DFT results

Al<sub>2</sub>LaCsGe<sub>2</sub> [Pmm2] was studied in DFT (LDA), where its density of states within about 0.2 eV of the Fermi level equals 0.638 states/eV per atom.